1. Ca2In3GaTe8 (Pm): BLYP volume 38.7 Å³ per atom